Computed values

* Ba2TiMnSe6, thin film exposing the (10-10) face, ~12 Å thick: HISS (remark: not the ground state) net magnetic moment μ 0.30 μB per atom
* Ni8Sb (I4/mmm): r²SCAN net magnetic moment μ 0.43 μB per atom
* Rh2Ni (Pmmn), (010) surface, 9.2 Å film: HSE (remark: doubtful) net magnetic moment μ 1.20 μB per atom
* BaVS3, thin film exposing the (110) face, ~11 Å thick: vdW-DF-cx net magnetic moment μ 0.09 μB per atom
* Ti2VSe6 (C2/m), 2D sheet, 2-layer-thick film: HSE06+D3(BJ) net magnetic moment μ 0.18 μB per atom
* Fe4RhPd4 (110) (I4/mmm), 11.2 Å slab: r²SCAN net magnetic moment μ 1.72 μB per atom
* MnPt3 (P6_3/mmc): TM net magnetic moment μ 1.10 μB per atom [experimental value: MnPt3 (Cu3Au type, Pm-3m): saturation moment per atom 1.01 μB (0 K, ordered state)]
* Mn2Ga5, thin film exposing the (100) face, about 9 Å thick, with indium in place of the outermost gallium: HSE net magnetic moment μ 0.95 μB per atom